Calculated properties

zinc(II) chloride, sheet
functional: hybrid DFT (HSE06)
electron affinity: 2.5 eV

Ga2In2NAs3 [R3m, rhombohedral]
functional: PET-OMat-S (machine-learned potential)
formation energy: -0.1 eV/atom